Computed values

| Formula | Space group | System | Theory | Remark | Result |
|---|---|---|---|---|---|
| Ti₈GaC₄ | I4/m, No. 87 | tellurium at an interstitial site (Teᵢ) | r2SCAN | with one Ga atom pushed out of its site, for that concentration alone, with the framework broken | binding energy of one added Te atom -1.08 eV |
| VTe₄ | P4/mcc, No. 124 | tellurium self-interstitial (Teᵢ) | r2SCAN+rVV10 | - | binding energy of one added Te atom -0.80 eV; volume that one added Te atom takes up 20.9 Å³; change of the cell's net moment with one Te atom added 0.00 μB |